Crystal, Symmetry, Theory, ΔHf [eV atom⁻¹]
SeS5, C2, PBE+D3(BJ), -0.06
ordered Cs₀.₂₅K₀.₅Na₀.₂₅, "P4/mmm, #123", PBE+D3(BJ), 0.03